| crystal | symmetry | functional | result | lab value |
|---|---|---|---|---|
| cubic YbHfCo$_4$ | F$\bar{4}$3m | DFT (r2SCAN) | density 11.50 g/cc; energy relative to competing phases 52 meV/atom; atomisation energy per atom 4.67 eV atom⁻¹; DOS at the Fermi level 1.12 per eV per atom | - |
| monoclinic CoNiSi | C2/m | DFT (r2SCAN) | density 7.61 g/cc; energy relative to competing phases 79 meV/atom; atomisation energy per atom 5.03 eV atom⁻¹; DOS at the Fermi level 0.54 per eV per atom | - |
| TiGeO4 | P21/c | DFT (r2SCAN) | density 5.18 g/cc; energy relative to competing phases 46 meV/atom; atomisation energy per atom 5.85 eV atom⁻¹ | - |
| cubic Li$_3$CaHf$_{12}$N$_{16}$ | Im$\bar{3}$m | DFT (r2SCAN) | density 11.18 g/cc; energy relative to competing phases 51 meV/atom; atomisation energy per atom 6.78 eV atom⁻¹; DOS at the Fermi level 0.11 per eV per atom | - |
| trigonal Ra$_3$Sc$_2$IrO$_9$ | P$\bar{3}$m1 | DFT (r2SCAN) | density 8.14 g/cc; energy relative to competing phases -39 meV/atom; atomisation energy per atom 5.77 eV atom⁻¹ | - |
| patronite VS4 | C2/c | r²SCAN+rVV10 | density 2.83 g/cc; energy relative to competing phases -28 meV/atom; atomisation energy per atom 4.11 eV atom⁻¹ | density 2.8 g/cm³ (monoclinic) |
| monoclinic HfSnO$_4$ | Pc | DFT (r2SCAN) | density 8.55 g/cc; energy relative to competing phases 42 meV/atom; atomisation energy per atom 6.29 eV atom⁻¹ | - |
| rhombohedral Mg$_{17}$HgSi$_9$ | R3 | DFT (r2SCAN) | density 2.51 g/cc; atomisation energy per atom 2.82 eV atom⁻¹ | - |
| hexagonal Nb$_4$C$_3$S | P6$_3$/mmc | DFT (r2SCAN) | density 7.35 g/cc; atomisation energy per atom 7.22 eV atom⁻¹; DOS at the Fermi level 0.339 per eV per atom | - |
| TlNbS3 | P21/c | r²SCAN+rVV10 | density 5.70 g/cc; energy relative to competing phases 1 meV/atom; atomisation energy per atom 4.59 eV atom⁻¹ | - |
| rhombohedral ZnReN$_3$ | R3c | DFT (r2SCAN) | density 8.92 g/cc; energy relative to competing phases 222 meV/atom; atomisation energy per atom 4.56 eV atom⁻¹ | - |
| trigonal Ca$_3$ThTl$_2$Pb$_6$ | P$\bar{3}$m1 | r²SCAN+rVV10 | density 9.01 g/cc; atomisation energy per atom 3.36 eV atom⁻¹; DOS at the Fermi level 0.087 per eV per atom | - |